Computed values

Formula  Space group  Functional  Result
OsMn2Al3  P4/mmm  PBEsol+DMFT  largest long-lived d-shell local moment in the paramagnetic state 2.274 Bohr magnetons; largest instantaneous d-electron local moment 2.750 Bohr magnetons
SrRhO3  Imma  TASK  highest spin moment of any atom 0.620 Bohr magnetons